First-principles data

- mawsonite (SnFe2Cu6S8): r²SCAN + spin-orbit coupling magnetic anisotropy constant K -0.24 MJ/m³, MAE -0.23 meV per magnetic atom